{"formula": "In2Ga3P4As", "sg": "Cm", "case": "+2% uniaxial strain along [100], other dimensions held", "xc": "DFT-PBEsol", "energy relative to the unstrained cell [meV/atom]": 3.748, "uniaxial stress, positive in tension [GPa]": 2.735}